We ran vdW-DF-C09 on FeSiO3 (Pmma) and found that its theoretical Eg is 0.00 eV.